Compound & Symmetry & System & Theory & B$_0$ [GPa] & experimental value \\
\hline
cubic RuHf$_{15}$ & Pm-3m, cubic & - & PET-OMat-S (machine-learned potential) & 95 & - \\
orthorhombic Ag$_3$Ni$_2$ & Immm, orthorhombic & lattice parameters set to Ni$_2$Cu$_3$ values & PBEsol & 512 & - \\
trigonal Ni$_{12}$Zr$_2$Si$_7$ & P-3, trigonal & - & MACE-MPA-0 (machine-learned potential) & 160 & - \\
trigonal Cu$_5$Ag & P-3m1, trigonal & - & EAM (force field) & 116 & - \\
Pt & Fm-3m & - & LDA & 301 & bulk modulus 279 GPa \\
cubic SnTi$_3$ & Pm-3m, cubic & - & MACE-MPA-0 (machine-learned potential) & 114 & - \\
FeCo2Pt5Ni2 & P2/m & - & SevenNet-0 (machine-learned potential) & 223 & - \\
trigonal Co$_8$HfMg$_3$ & P3m1, trigonal & - & MACE-MPA-0 (machine-learned potential) & 137 & - \\
Hf6GaSi & P-6m2 & - & PET-OMAD-S (machine-learned potential) & 115 & - \\
Nb2Rh2TlSb & I-42d & - & PBEsol & 169 & - \\
orthorhombic HfAu$_2$BaSe$_4$ & I222, orthorhombic & - & PBEsol & 33 & - \\
tetragonal PtCr$_2$WN & P4/mmm, tetragonal & - & PBEsol & 272 & - \\